rhombohedral Sr4Te3 [R-3m], pressure: 2 GPa by r²SCAN => lowest zone-centre optic mode frequency (negative when imaginary) 41.97 cm^-1
monoclinic Au2AgNiIn2 [C2], biaxially strained by +2% in the (010) plane by GGA-PBEsol => lowest zone-centre optic mode frequency (negative when imaginary) 33.64 cm^-1
rhombohedral CaMgAsCl [R-3m] by HSE06+D3 => lowest zone-centre optic mode frequency (negative when imaginary) 65.42 cm^-1
tetragonal ScNiRhSi2 [I-4m2] by HSE06 => lowest zone-centre optic mode frequency (negative when imaginary) 167.2 cm^-1